We ran ωB97M-V//r2SCAN+rVV10 on the reaction O-H* + SiMe3(NMe2) → O-SiMe3* + HNMe2 (SiMe3(NMe2) = (dimethylamino)trimethylsilane) on amorphous Si2N2O with 1.7 NH2, 3.4 OH and 3.4 NH per nm² (1.18 nm² cell) (remark: r2SCAN+rVV10 missed its lab check on barriers; its edge-sharing tetrahedra may be unusually reactive; one patch of a glass that a learned potential made; the slab has a lower form) and found that its ETS − EIS, with the adsorbed state as initial state (IS) is 0.52 eV and its transition-state energy relative to the separated reactants is -0.31 eV.
We ran HSE06-D3(BJ)//r2SCAN+rVV10 on the reaction OH* + PhSH → SPh* + H2O (PhSH = benzenethiol) on amorphous HfO₂ surface bearing 6.7 OH groups per nm² (simulation cell cross-section 1.19 nm²) (remark: r2SCAN+rVV10 missed its lab check on barriers; an approximate top, which may be no true saddle; one patch of a glass that a learned potential made) and found that its ETS − EIS, with the adsorbed state as initial state (IS) is 0.09 eV and its transition-state energy relative to the separated reactants is -1.17 eV.